Simulation summary

Mg2ZnBN3 (P6_3/mmc); DFT (r2SCAN); electron effective mass mn* (density of states): 0.27 m₀; Nc at 300 K: 3.5e+18 cm⁻³; E_CB2 − E_CB1: 0.44 eV; effective hole mass: 0.80 m₀; hole density-of-states effective mass: 2.6 m₀; effective DOS Nv (T = 300 K): 1.1e+20 cm⁻³
RbPuO(PO4) (C2/c); DFT (r2SCAN); electron effective mass mn* (density of states): 8.6 m₀; Nc at 300 K: 6.4e+20 cm⁻³; energy separation to the next conduction band of the same spin: 0.16 eV; absolute energy difference between the majority- and minority-spin conduction band edges: 1.39 eV; effective hole mass: 6.8 m₀; hole density-of-states effective mass: 10 m₀